DFT results

| formula | space group | case | functional | remark | theoretical energy gap [eV] | expt. |
|---|---|---|---|---|---|---|
| Br3CsPb | Pm-3m | in the unit cell of CsHgBr3 | DFT (PBE) | - | 1.07 | - |
| MgPbS2 | P-6m2 | - | hybrid DFT (HSE06) | - | 0.00 | - |
| HfZr3O8 | I-42m | -3.6% biaxial strain in the (001) plane | DFT (PBE) | - | 4.46 | - |
| FeMoPSb | P3m1 | in the unit cell of FeMoPAs | WC | - | 0.00 | - |
| C14 Os2Y | P63/mmc | -4.5% equibiaxial strain in (0001) | DFT (PBEsol) | - | 0.00 | unstrained Os2Y (C14, P63/mmc): band gap 0 eV (a metal, no gap) |
| MgZnO2 | Cm | -0.75% biaxial strain in the (001) plane | HSE06@PBE | - | 3.74 | Mg0.5Zn0.5O (alloy): band gap 4.5 eV (film, metastable solid solution) |
| CrN3NbW | P3m1 | - | DFT-LDA | not the ground state; doubtful | 0.00 | - |
| AsSbSe3 | - | freestanding sheet | HSE06@PBE | - | 1.01 | - |
| BaMgZrTiO6 | F-43m | - | PBEsol+U | - | 1.51 | - |
| ordered Hf0.5Zr0.5O2 | Pmmn | +0.75% equibiaxial strain in (001) | PBE0@PBE | - | 6.86 | - |
| BrCl2Cs3 | P-6m2 | - | HSE06@PBE | - | 5.48 | - |
| MoS2 | - | freestanding sheet, +2.4% equibiaxial in-plane strain | GFN1-xTB (tight binding) | - | 0.88 | - |